With RPBE on r²SCAN geometries, we obtain for Mn_i diffusion in TiB2 [P6/mmm] (remark: not checked against measurements; may not be converged with the cell's size) a solution energy at the highest saddle point, relative to bulk Mn of 8.55 eV.